the RPA on formation and cohesion (on r2SCAN's orbitals) run on ScZrFe4 [F-43m] finished: cohesive energy by the RPA = 4.70 eV per atom
the RPA on formation and cohesion (on r2SCAN's orbitals) run on Fe2TiAl [Fm-3m] finished: cohesive energy by the RPA = 4.46 eV per atom
the RPA on formation and cohesion (on r2SCAN's orbitals) run on Ti2TaO2N [Amm2] finished: cohesive energy by the RPA = 6.69 eV per atom
the RPA on formation and cohesion (on r2SCAN's orbitals) run on wurtzite indium(III) nitride finished: cohesive energy by the RPA = 3.66 eV per atom [observed: cohesive energy = 3.86 eV per atom (heats of formation)]
the RPA on formation and cohesion (on r2SCAN's orbitals) run on Ti4TaN6 [C2/m] finished: cohesive energy by the RPA = 6.52 eV per atom